Formula; System; Theory; Remark; Result
TiN(111), with a full layer of O in the places of the next N, and H on one O in three; "F atom (in HF, which has no bond to the surface; bonded to H; donating an H bond to O) of reacted ClF3 (split into Cl (on Ti), 2 × F (on Ti) and HF (with H from the slab, with no bond to the surface)), coverage 1.08 per nm²"; RPBE ΔSCF on r2SCAN+rVV10 geometries; "not checked against measurements; an idealized termination; other products may be lower"; core-level F 1s binding-energy shift (relative to F bonded to Cl in gaseous ClF3, a mean over 3 such atoms, after adding the adsorbate-free surface's work function) -4.06 eV
bare Co(0001); "F atom (bonded to W, and to Co of the surface; F-W 1.94 Å, F-surface Co 2.14 Å; one of 2 alike) of intact adsorbed WF6, coverage 1.19 per nm²"; r2SCAN ΔSCF on r2SCAN+rVV10 geometries; "not checked against measurements; partly dissociated, with a bond stretched by over 18%"; "core-level F 1s binding-energy shift (relative to F bonded to W in gaseous WF6, after adding the adsorbate-free surface's work function) -4.08 eV; initial-state part of the F 1s shift (relative to F bonded to W in gaseous WF6, after adding the adsorbate-free surface's work function) -1.14 eV; final-state (screening) part of the F 1s shift (relative to F bonded to W in gaseous WF6, after adding the adsorbate-free surface's work function) -2.94 eV"
clean, distorted cubic TaN(100) surface; F atom (bonded to Si) of intact adsorbed SiF4, adsorption density 0.65 nm⁻²; r2SCAN ΔSCF on r2SCAN+rVV10 geometries; "not checked against measurements; the thin slab distorts; the surface is metastable, as it has a lower form; partly dissociated, with a bond stretched by over 18%; the slab is probably too thin, so it may be 0.4 eV off"; "core-level F 1s binding-energy shift (relative to F bonded to Si in gaseous SiF4, after adding the adsorbate-free surface's work function) -5.19 eV; initial-state part of the F 1s shift (relative to F bonded to Si in gaseous SiF4, after adding the adsorbate-free surface's work function) -2.54 eV; final-state (screening) part of the F 1s shift (relative to F bonded to Si in gaseous SiF4, after adding the adsorbate-free surface's work function) -2.65 eV"
pristine RuAl(110); F atom (bonded to Al and 2 Ru of the surface) of reacted SF4 (split into FS (on Ru), F (on Al) and 2 × F (on Al and Ru)), adsorption density 1.00 nm⁻²; RPBE ΔSCF on r2SCAN+rVV10 geometries; "not checked against measurements; other products may be lower"; core-level F 1s binding-energy shift (relative to F bonded to S in gaseous SF4, a mean over 4 such atoms, after adding the adsorbate-free surface's work function) -4.95 eV